First-principles data

* Rb2AgPdF6 (Fm-3m): r2SCAN permittivity at 633 nm (ε1) 3.1, permittivity at 633 nm (ε2) 0.49
* K3La(BO3)2 (Pnnm, No. 58): HSE06 calculated least direct gap 4.69 eV, calculated band gap with spin-orbit coupling 4.69 eV
* Fr4NaHg3F12 (Im-3m, No. 229): HSE06 sizes of the largest moments within atomic spheres (Hg) 0.11 μB
* C3H12BiCl3N6S3 (Cc, No. 9): HSE06 calculated band gap 4.0 eV
* BiSc4N3 (P63/mmc, No. 194): r2SCAN states at the Fermi level per eV per atom of its element (Bi 6s) 0.017, states at the Fermi level per eV per atom of its element (Bi 6p) 0.31, states at the Fermi level per eV per atom of its element (Sc 3d) 0.50, states at the Fermi level per eV per atom of its element (N 2p) 0.039
* BaPtCuSb2 (P4/nmm, No. 129): r2SCAN mean interband ε2 from 800 to 2500 nm 23
* La6Ge2Bi3Te (C2/m, No. 12): r2SCAN+rVV10 band centre from the Fermi level (filled shells, Ge 4p) -0.73 eV, electrons per atom (filled shells, Bi 6s) 1.6, band centre from the Fermi level (filled shells, Bi 6s) -9.96 eV, electrons per atom (filled shells, Bi 6p) 3.7, band centre from the Fermi level (filled shells, Bi 6p) -1.43 eV, electrons per atom (filled shells, Te 5s) 1.6
* Ba2CeNbO6 (C2/m): r2SCAN+U mean Bader basin volume (Ba) 23.6 Å³, mean Bader basin volume (Ce) 17.1 Å³, mean Bader basin volume (Nb) 8.9 Å³, mean Bader basin volume (O) 14.5 Å³
* C6H13NO3 (P-1, No. 2): r2SCAN+rVV10 field gradient Vzz (N) -3.51 ×10²¹ V/m², field gradient's asymmetry (N) 0.86, quadrupole coupling size (N) 1.74 MHz, highest NQR line (N) 1.67 MHz
* double perovskite Sr2DySbO6: r2SCAN nearest neighbours (Sb–O) 1.99 Å, nearest neighbours (Dy–O) 2.23 Å, nearest neighbours (Sr–O) 2.54 Å
* K2GaPuBr6 (P21/c, No. 14): r2SCAN+U energy above hull 58 meV/atom, density 4.08 g/cm³
* Cs2CaIBr3 (Immm, No. 71): r2SCAN+rVV10 electron density of states mass 0.40 m_e, effective density of conduction states at 300 K 6.5e+18 per cm³, distance to the next conduction band 0.12 eV, hole mass 5.9 m_e, hole density of states mass 10 m_e, effective density of valence states at 300 K 8e+20 per cm³